Computed values

When a polar o-phase (Pca21) HfO<sub>2</sub> (011) film with 8 layers of metal ions and vacuum on both sides (polar axis c, with 2 × (O replaced by 2 F) on each face per 37 Å² cell) is calculated with r²SCAN+rVV10 (remark: not checked against measurements; includes the effect of the field from its faces' net charge), the surface excess stress per side of the slab, parallel to the 5.22 Å cell axis (negative if compressive) is -1.61 N/m, the excess stress per surface transverse to the 5.22 Å cell edge (positive values tensile) is -1.79 N/m and the absolute excess shear stress per surface along the 5.22 Å lattice vector is 0.09 N/m.